A 2D sheet of tetragonal SnPbO₂ (No. 119) (1 layer) was studied in rVV10, where its ionization potential equals 4.82 eV.
A 2D sheet of BiInPBr (under +2% of biaxial strain in its plane) was studied in WC (remark: doubtful), where its ionization potential equals 5.01 eV.